Formula; Symmetry; Case; Functional; Remark; Interstitial C–vacancy binding energy without zero-point correction (positive = attractive) [eV]; E_b(C–vacancy) for interstitial C (positive = bound, incl. r²SCAN ZPE) [eV]
Al3Ti; #139; V_Al–C complex, most favorable of the nonequivalent Al sites, C surrounded by 2 Ti and 3 Al atoms; PBEsol on rescaled r²SCAN geometries; not checked against measurements; 0.47; 0.48
NTa; #187; V_Ta–C complex, C coordination: 1 N, host N off-site; PBEsol on rescaled r²SCAN geometries; not checked against measurements; 2.80; 2.81